DFT results

an O vacancy close to the o-HfO2(100)/a-SiO2 heterointerface (3.0 Å into the amorphous SiO2 from interface 1, at a site bonded to 2 Si) was studied in DFT-HSE06 (remark: one site in one model; this method missed its lab check), where its isotropic part of the 29Si hyperfine tensor at the atom with the largest spin, charge state +1 equals -1168.0 MHz.
Within DFT-HSE06, Si_C near the SiO2/4H-SiC polar-face interfaces (model 3) (3.0 Å into the 4H-SiC from interface 2, the C face, (000-1), of 4H-SiC against SiO2, at a site bonded to 4 Si) (remark: one site in one model; this method missed its lab check) is found to have an isotropic part of the 29Si hyperfine tensor at the atom with the largest spin, charge state +2 of -17.8 MHz.
Within DFT-HSE06, an O vacancy with added H and OH near the interface of SiO2 on Si(001) (model 2) (0.8 Å into the Si from interface 1) (remark: one site in one model; its rebonding leaves an atom further out short of a bond; this method missed its lab check) is found to have an isotropic part of the 29Si hyperfine tensor at the atom with the largest spin, charge state -1 of -351.0 MHz.
Within DFT-HSE06, an O vacancy with added 2 H near the interface of HfO2/SiO2 on Si(001) (model 2) (0.0 Å into the Si from interface 1, the upper (001) face of Si against SiO2) (remark: one site in one model; this method missed its lab check) is found to have an isotropic part of the 29Si hyperfine tensor at the atom with the largest spin, charge state +1 of -196.9 MHz.